cubic In2O3, Ru-for-In substitution, Wyckoff 8a (0, 0, 0), at the chemical potential limit that most favors the defect
functional: r2SCAN with HSE06 band edges
remark: further charges may be stable
formation energy (E_F = E_g/2): -0.93 eV